With DFT-r2SCAN, we obtain for the neutral point defect V_P in PtP2O7 (P21/c) (site 4e at 0.07 0.18 0.32, P-rich) a formation energy of 11.1 eV. With r2SCAN+rVV10 with HSE06 band edges, we obtain for the point defect N_Te in Ga4GeSb2Te (I-42m) (in the growth that favours it most) a formation energy with Fermi level at valence band top (charge 0) of 2.76 eV and a formation energy with Fermi level at valence band top (charge -1) of 2.77 eV. Calculations on Dy on Hg's site in Na2HgO2 (I4/mmm) with r2SCAN with HSE06 band edges (remark: further charges may be stable) yield a unpaired electrons outside 4f shells (charge +1) of 0.00 and a unpaired electrons outside 4f shells (charge 0) of 1. With DFT-r2SCAN, we obtain for the (010) surface of Ca5Zn4 (C2/m) (ending in Ca5Zn4 over Ca5Zn4) a tensile surface stress averaged over directions of 0.4 N/m. Calculations on the (100) BaY2O4 surface (Fd-3m) (top layer a half-occupied layer of Ba, then 2 O) with DFT-r2SCAN yield a mean surface energy of 1.03 J/m², a filled surface states above valence top of 0.59 eV, an empty surface states below conduction bottom of 0.92 eV and a mean tensile surface stress averaged over directions of 0.5 N/m. With DFT-r2SCAN, we obtain for the (100) Mn2FeGe surface (F-43m) (top layer MnGe, then MnFe) a work function of 3.8 eV. With DFT-HSE06, we obtain for the point defect Li_Mg in Mg3BiN (Pm-3m) a transition level above valence band (0/-1) of 0.00 eV and a transition level below conduction band (0/-1) of 1.26 eV. With DFT-HSE06, we obtain for the point defect C_O in cristobalite-type BAsO4 (I-4) (remark: further charges may be stable) a transition level above valence band (+4/+2) of 1.30 eV, a transition level below conduction band (+4/+2) of 5.56 eV, a transition level above valence band (+2/0) of 2.55 eV, a transition level below conduction band (+2/0) of 4.31 eV, a transition level above valence band (0/-2) of 4.95 eV and a transition level below conduction band (0/-2) of 1.91 eV. With r2SCAN+rVV10, we obtain for a self-trapped hole in K2ThSeS2 (C2/m) a trapping energy of 0.43 eV, a level above valence band of 1.34 eV and a distortion energy of 0.91 eV. Calculations on N on S's site in Pd3P2S8 (P-3m1) (site 6i at 0.18 0.82 0.19) with r2SCAN+rVV10 with HSE06 band edges yield a transition level above valence band (+1/0) of 0.28 eV, a transition level below conduction band (+1/0) of 2.31 eV, a transition level above valence band (0/-1) of 1.17 eV and a transition level below conduction band (0/-1) of 1.43 eV. Calculations on F on O's site in SrCa5O6 (C2/m) (site 8j at 0.24 0.33 0.75, in the growth that favours it most) with r2SCAN with HSE06 band edges yield a formation energy with Fermi level at valence band top (charge +1) of -3.39 eV and a formation energy with Fermi level at valence band top (charge 0) of 1.77 eV. Calculations on a random solid solution of CdTe0.486Se0.514 (F-43m) with DFT-HSE06 yield a theoretical band gap with spin-orbit coupling of 1.22 eV, a theoretical gap bowing of 0.50 eV and a bowing with spin-orbit coupling of 0.55 eV. With r2SCAN+rVV10 with HSE06 band edges, we obtain for the point defect Se_Cd in CdZn3Se4 (Amm2) (remark: further charges may be stable) a zero phonon line (electron capture at charge +1) of 1.51 eV, a relaxation energy (electron capture at charge +1) of 0.56 eV, a mean phonon energy (electron capture at charge +1) of 20 meV, a lower bound on the Huang Rhys factor (electron capture at charge +1) of 27.9, a classical barrier to nonradiative capture (electron capture at charge +1) of 0.40 eV and an emission peak if radiative (electron capture at charge +1) of 0.95 eV. With r2SCAN with HSE06 band edges, we obtain for Zn on Li's site in Li3BO3 (P21/c) (site 4e at 0.22 0.02 0.89) an emission width at 300 K (hole capture at charge -1) of 0.87 eV. Calculations on diffusion of nickel-site gold via nickel vacancies in NiSi (Pnma) (orthorhombic) with DFT-r2SCAN yield a migration barrier (along [0 1 0]) of 2.58 eV, a top of the highest hop in which the guest moves of 1.59 eV and a upper bound on the migration barrier (in all three dimensions) of 2.59 eV. With r2SCAN with HSE06 band edges, we obtain for the point defect H_i in Li2(OH)I (Pnma) a transition level above valence band (+1/-1) of 3.30 eV and a transition level below conduction band (+1/-1) of 2.15 eV.